Cu2GeTe3 (copper germanium telluride) (P1), neutral tellurium-on-germanium antisite (Te_Ge) (site 3 of 4), simulation box of 24 atoms
functional: DFT-LDA
average DOS within approximately ±0.4 eV of the Fermi level: 0.372 states/eV per atom

L12-ordered CuAu3, beryllium substitutional on gold (Be_Au), 1/24 substitution
functional: r2SCAN meta-GGA
average DOS within approximately ±0.4 eV of the Fermi level: 0.292 states/eV per atom

Sc4SbS3 (P6_3/mmc), neutral scandium-on-antimony antisite (Sc_Sb), simulation box of 48 atoms
functional: DFT-LDA
average DOS within approximately ±0.4 eV of the Fermi level: 0.550 states/eV per atom

Al2CrTa3C2 (P3m1), neutral carbon-on-aluminum antisite (C_Al) (15-fold site), simulation box of 32 atoms
functional: DFT (PBEsol)
average DOS within approximately ±0.4 eV of the Fermi level: 0.487 states/eV per atom

Mg4Pt5Al (P4/mmm), neutral Pt-on-Mg antisite (site 1 of 2), 40-atom cell
functional: r²SCAN+D3(BJ)
average DOS within approximately ±0.4 eV of the Fermi level: 0.277 states/eV per atom

MgScAu4Al2 (R-3m), neutral Al-on-Au antisite (next to 4 Al, 6 Au, 3 Mg and 1 Sc), 32-atom cell
functional: r2SCAN meta-GGA
average DOS within approximately ±0.4 eV of the Fermi level: 0.352 states/eV per atom

Cu4CaSi3 (P4/mmm), bismuth substitutional on silicon (Bi_Si) (5-fold site), 1/12 substitution
functional: HSE12
average DOS within approximately ±0.4 eV of the Fermi level: 0.247 states/eV per atom

Mo2V3ZrN6 (P3m1), chromium substitutional on molybdenum (Cr_Mo) (site 1 of 2), dopant: Cr, 16.7%
functional: HSE06 hybrid DFT
average DOS within approximately ±0.4 eV of the Fermi level: 0.371 states/eV per atom

Zn2Ca3Sr (P4mm)
functional: SG4
average DOS within approximately ±0.4 eV of the Fermi level: 0.831 states/eV per atom

MoN (molybdenum mononitride) (P6_3/mmc), platinum substitutional on molybdenum (Pt_Mo) (site 2 of 2), 1/16 substitution
functional: N12
average DOS within approximately ±0.4 eV of the Fermi level: 0.444 states/eV per atom

Ti2Ge (I4/mcm), indium substitutional on germanium (In_Ge), 1/8 substitution
functional: TM
average DOS within approximately ±0.4 eV of the Fermi level: 0.726 states/eV per atom

Zr5P2Se4 (C2/m), neutral vacant selenium site (Va_Se) (3-fold site), simulation box of 33 atoms
functional: r²SCAN+D3(BJ)
average DOS within approximately ±0.4 eV of the Fermi level: 0.375 states/eV per atom

InZn2Au2 (I4/mmm), lead substitutional on indium (Pb_In), 1/5 substitution
functional: r2SCAN meta-GGA
average DOS within approximately ±0.4 eV of the Fermi level: 0.299 states/eV per atom

PdSc3O (Cmcm)
functional: GAM
average DOS within approximately ±0.4 eV of the Fermi level: 0.859 states/eV per atom

ScCoFeSi2 (I-4m2), Os substituting for Fe, 1 in 5
functional: DFT (PBEsol)
average DOS within approximately ±0.4 eV of the Fermi level: 0.617 states/eV per atom

Cr7W (R-3m), neutral hydrogen interstitial (H_i), simulation box of 32 atoms
functional: r²SCAN+rVV10
remark: doubtful
average DOS within approximately ±0.4 eV of the Fermi level: 0.255 states/eV per atom
net spin magnetization integrated over the cell: 0.029 μB
maximum local spin moment: 2.014 μB

ZnSn2 (Fm-3m), neutral H interstitial, 24-atom cell
functional: DFT (PBEsol)
remark: doubtful
average DOS within approximately ±0.4 eV of the Fermi level: 0.391 states/eV per atom

Nb2ZrC3 (Immm), neutral nitrogen interstitial (N_i), simulation box of 30 atoms
functional: HSE06 hybrid DFT
average DOS within approximately ±0.4 eV of the Fermi level: 0.248 states/eV per atom

AlTa3B8 (P6/mmm), titanium substitutional on tantalum (Ti_Ta) (site 1 of 2), 1/12 substitution
functional: r²SCAN+SOC
average DOS within approximately ±0.4 eV of the Fermi level: 0.237 states/eV per atom

AgPdBaSb2 (Cmme)
functional: mBEEF
average DOS within approximately ±0.4 eV of the Fermi level: 0.367 states/eV per atom

MoW2SiC4 (P3m1)
functional: v2-sregTM
average DOS within approximately ±0.4 eV of the Fermi level: 0.503 states/eV per atom

Au2LaGe2 (Fmmm)
functional: PBEsol+SOC
average DOS within approximately ±0.4 eV of the Fermi level: 0.289 states/eV per atom

Mg6LaSc (P4/mmm), Nb substituting for Sc, 1 in 4
functional: r2SCAN meta-GGA
average DOS within approximately ±0.4 eV of the Fermi level: 0.533 states/eV per atom

Hf2Ta3VC6 (C2/m), neutral B interstitial, 36-atom cell
functional: r2SCAN meta-GGA
average DOS within approximately ±0.4 eV of the Fermi level: 0.276 states/eV per atom